Computed values

HSE06 hybrid DFT run on amorphous SiO2 on amorphous InGaZnO4, Ga atom (bonded to 4 O at 1.81 to 1.89 Å; 1.8 Å from the defect's centre; 4.4 Å into the amorphous InGaZnO4 from the interface) at a Ga vacancy with added 3 H (charge 0; 3.0 Å into the amorphous InGaZnO4 from the interface) in a stack (remark: one small model of the interface; includes a wider rearrangement of the stack; an unsure alignment; atoms move off their sites) finished: IAO-derived net atomic charge q(Ga) in the ground state = 1.12 e
HSE06 hybrid DFT run on coherently strained Al₀.₂₅Ga₀.₇₅N on GaN(0001), Ga atom (bonded to 3 N at 1.89 to 1.90 Å; 2.1 Å from the defect's centre; 0.9 Å into the GaN from the interface at the Ga face (0001) of GaN) at an N vacancy with added H (charge +2; 1.4 Å into the GaN from the interface at the Ga face (0001) of GaN) in a stack (remark: one small model of the interface; the alloy is an ordered stand-in; the passivant doesn't stay bonded at the defect) finished: IAO-derived net atomic charge q(Ga) in the ground state = 0.82 e
HSE06 hybrid DFT run on Ga-terminated GaAs(001)/Al₂O₃ heterostructure, Ga atom (bonded to 1 O at 2.08 Å and 2 As at 2.62 to 2.66 Å; 0.0 Å from the defect's centre; 0.1 Å into the GaAs from the interface) at a Ga dangling bond (backed by two As and one O) (charge -1; 0.1 Å into the GaAs from the interface) in a stack (remark: one small model of the interface) finished: IAO-derived net atomic charge q(Ga) in the ground state = 0.08 e